First-principles data

Within r²SCAN, Zr2Ru4PbSn (111) [#123] is found to have a surface energy of 2.21 J m-2.

Cs2Ba2Ca3H8S2 (110) [#139] was studied in r²SCAN, where its surface energy equals 0.47 J m-2.

Within r²SCAN, NiCu2Be2 (001) [#123] is found to have a surface energy of 1.79 J m-2.

Within r2SCAN+rVV10, the (111) surface of Tl4SeCl2 [I-42d] is found to have a surface energy of 0.33 J m-2.

Within r²SCAN, the (100) surface of WNiPt [Ama2] (no spin) is found to have a surface energy of 2.29 J m-2.

Within r²SCAN, W2Pt2C (0001) [#164] is found to have a surface energy of 1.56 J m-2.

Within r²SCAN, Ti2MnAl (001) [#51] (spin-paired calculation) is found to have a surface energy of 1.91 J m-2.

Nd2CdTe4 (311) [#227] was studied in r²SCAN, where its surface energy equals 0.45 J m-2.

The (10-1) surface of Ca2MgSc2HfO8 [P21/c] was studied in r²SCAN, where its surface energy equals 1.53 J m-2.

Within r2SCAN+rVV10, the (110) surface of NaSi2N3 [Imm2] is found to have a surface energy of 1.74 J m-2.

CdIn2SnAs4 (110) [#121] was studied in r2SCAN+rVV10, where its surface energy equals 0.69 J m-2.

The (110) surface of NdTmO2Te [I4mm] was studied in r²SCAN, where its surface energy equals 1.28 J m-2.

The (100) surface of MgHfPtZn [F-43m] was studied in r²SCAN, where its surface energy equals 1.17 J m-2.

Within r²SCAN, the (113) surface of Cu2NiSi [P4/nmm] (no spin) (remark: perhaps lowered by a distortion) is found to have a surface energy of 1.37 J m-2.

Within r²SCAN, the (001) surface of TaW2Co2NiB3 [Pnma] (no spin) is found to have a surface energy of 3.59 J m-2.

LuHf2B6 (10-12) [#166] was studied in r²SCAN, where its surface energy equals 3.12 J m-2.

Ag2SnTe3 (112) [#44] was studied in r2SCAN+rVV10, where its surface energy equals 0.38 J m-2.

Within r²SCAN, Zr2Ni3Si4 (131) [#64] (spin-paired calculation) is found to have a surface energy of 2.00 J m-2.

Within r²SCAN, Ca2Ag3SbO6 (13-1) [#12] is found to have a surface energy of 0.81 J m-2.

Within GGA-PBEsol, Hf4TaN4H (001) [#87] is found to have a surface energy of 1.89 J m-2.

Within r²SCAN, scheelite-type LiLuF4 (112) is found to have a surface energy of 0.65 J m-2.

Within GGA-PBEsol, the (10-12) surface of Zr30In5CBi18 [P-31m] is found to have a surface energy of 1.29 J m-2.

Within r²SCAN, Hf9AlSi4 (001) [#69] (differently terminated) is found to have a surface energy of 1.94 J m-2.

Within r²SCAN, Ti3W10C13 (01-15) [#166] is found to have a surface energy of 3.53 J m-2.